r2SCAN+rVV10 gives orthorhombic intermetallic BaSr3Pt (Cmc21, #36) a C44 of 6.8 GPa, a C55 of 10.3 GPa and a C66 of 5.7 GPa.
r2SCAN+U predicts that monoclinic lanthanum nickel manganese oxide (La2NiMnO6) (C2/m, #12) has a minimum Mn–O interatomic distance of 1.90 Å, a minimum Ni–O interatomic distance of 2.03 Å and a minimum La–O interatomic distance of 2.40 Å.